Formula	Space group	System	Functional	Remark	Result
triclinic ordered In0.75Ga0.25As0.75Sb0.25	P1, #1	neutral Ga self-interstitial, 32-atom supercell, referenced to the pure elements	r²SCAN+D3(BJ)	doubtful: it includes the strain energy of another functional's geometry	defect formation enthalpy ΔHf 1.98 eV
cubic Zn3BeS4	P-43m, #215	-	PBEsol	-	maximum phonon frequency at Γ (simulation cell) 506.8 1/cm; ν_VRH 0.291; polycrystalline longitudinal sound velocity 5.951 km s⁻¹; speed of sound (shear waves, polycrystal) 3.233 km s⁻¹; θD from the mean sound velocity 410.7 K